DFT results

formula & space group & case & theory & remark & top zone-centre optical mode [cm^-1] \\
\hline
In7P6Sb & #160 & sheared by +3% between the [1-100] and [11-20] axes & DFT-PBEsol & without LO-TO splitting & 325 \\